Simulation summary

r²SCAN+D3(BJ) run on CdI2-type ZrTe2, +4.5% uniaxial strain parallel to [1-100] finished: strain averaged over the two transverse directions = -0.911 %
r2SCAN run on TiIrGe (P-6m2), +0.75% uniaxial strain parallel to [0001] finished: strain averaged over the two transverse directions = -0.098 %